{"formula": "W₂MoGeSi₅", "sg": "Cm", "case": "biaxial ε∥ = +1%, (001) plane", "xc": "GGA-PBEsol", "DOS within ~0.2 eV of EF [states/eV per atom]": 0.108, "energy relative to the unstrained structure [meV atom⁻¹]": 4.620, "mean biaxial stress (tension positive) [GPa]": 5.354}
{"formula": "CrNiPt₂Cd₂", "sg": "R3m", "xc": "GGA-PBE", "remark": "not the ground state", "DOS within ~0.2 eV of EF [states/eV per atom]": 1.013, "electron spin polarization in an energy window around EF [%]": 14.56, "maximum local spin moment [Bohr magnetons]": 3.292}
{"formula": "RuB4", "sg": "Pnnm", "case": "at 4 GPa", "xc": "revPBE", "DOS within ~0.2 eV of EF [states/eV per atom]": 0.241}
{"formula": "Cu3Au-type TiPt₃", "case": "biaxial ε∥ = -1.2%, (001) plane", "xc": "DFT-LDA", "DOS within ~0.2 eV of EF [states/eV per atom]": 0.407, "average Fermi velocity [10⁵ m/s]": 2.649}
{"formula": "PdAuBi₈", "sg": "C222", "case": "biaxial ε∥ = -1%, (100) plane", "xc": "GGA-PBEsol", "DOS within ~0.2 eV of EF [states/eV per atom]": 0.579, "energy relative to the unstrained structure [meV atom⁻¹]": 1.431, "mean biaxial stress (tension positive) [GPa]": -0.812}
{"formula": "RuVO4", "sg": "Cmmm", "case": "+1% biaxial strain in the (001) plane", "xc": "revPBE", "DOS within ~0.2 eV of EF [states/eV per atom]": 0.545}
{"formula": "T-lanthanum cuprate", "sg": "I4/mmm", "case": "uniaxially strained by -1% along [001]", "xc": "GGA-PBEsol", "DOS within ~0.2 eV of EF [states/eV per atom]": 0.178, "energy relative to the unstrained structure [meV atom⁻¹]": 0.959, "uniaxial stress (+ tensile, − compressive) [GPa]": -2.037}
{"formula": "Ba₄AlSn₃", "sg": "Pmm2", "case": "biaxial ε∥ = +3.6%, (001) plane", "xc": "revTPSS", "DOS within ~0.2 eV of EF [states/eV per atom]": 0.553}
{"formula": "CeB₆ (cerium hexaboride)", "sg": "Pm3̄m", "xc": "WC", "remark": "doubtful", "DOS within ~0.2 eV of EF [states/eV per atom]": 0.723, "electron spin polarization in an energy window around EF [%]": 59.05}
{"formula": "WCoGe₂Si₂", "sg": "P4/mmm", "xc": "GGA-PBEsol", "DOS within ~0.2 eV of EF [states/eV per atom]": 0.311, "ħω_p (directional average) [eV]": 4.426, "intraband plasma energy for polarisation parallel to the basal plane [eV]": 4.763, "c-axis Drude plasma frequency [eV]": 3.661, "mean ρ0 × λ over crystal directions [10⁻¹⁶ Ω m²]": 17.12, "basal-plane resistivity scaling figure of merit (ρ0λ) [10⁻¹⁶ Ω m²]": 15.40}
{"formula": "AsRuO₃", "sg": "R3m", "case": "biaxial ε∥ = -0.8%, (0001) plane", "xc": "DFT-LDA", "DOS within ~0.2 eV of EF [states/eV per atom]": 0.614, "energy relative to the unstrained structure [meV atom⁻¹]": 1.070, "mean biaxial stress (tension positive) [GPa]": -1.595}
{"formula": "TiVGe₂", "sg": "R3̄m", "xc": "GGA-PBEsol", "DOS within ~0.2 eV of EF [states/eV per atom]": 0.782, "average Fermi velocity [10⁵ m/s]": 2.488}